formula, space group, functional, result
MgBeSn2P4, I-4, DFT-HSE06, calculated minimum vertical gap between the valence and conduction bands 1.95 eV
lanthanum orthoantimonate, P2_1/c, DFT-HSE06, calculated minimum vertical gap between the valence and conduction bands 4.12 eV
Bi4MgTe7, P-3m1, DFT-HSE06, calculated minimum vertical gap between the valence and conduction bands 0.99 eV; calculated electronic band gap E_g with SOC included 0.08 eV
silver hexafluorosilicate, C2/m, DFT-HSE06, calculated minimum vertical gap between the valence and conduction bands 4.68 eV